formula  symmetry  method  bulk modulus [GPa]
TiNbGe2Si2  C2  MACE-MPA-0 (machine-learned potential)  173
Ag2Cu3 intermetallic  R-3m  MACE-MPA-0 (machine-learned potential)  87
MgCdSi2As4  I-4  PET-MAD-S 1.6 (machine-learned potential)  62
ScZrGa intermetallic  I4mm  PBEsol  93
Ge2S3Se  P-3m1  rVV10  40
KHSe  R3m  HSE03  13
K2LuAlO4  P2/m  MACE-MPA-0+D3(BJ) (machine-learned potential)  106
Ca6Si2SO  C2/m  LDA  57
SrTlAlTeSe3  Aem2  PET-OMAD-S (machine-learned potential)  27
Fe6CoNi3 intermetallic  Amm2  EAM (force field)  135
strontium titanium zirconium oxide Sr2TiZrO6  C2/m  HISS  186
niobium silicide Nb2Si  I4/mcm  PET-OMAD-S (machine-learned potential)  152
potassium zinc bismuth antimonide K4ZnBiSb  R3m  PBEsol  13
TiFeNiAl intermetallic  F-43m  EAM (force field)  113
Cd2GaPN4  Pmn21  PET-OMat-S (machine-learned potential)  144
Ga4Se7S  P1  PBEsol  24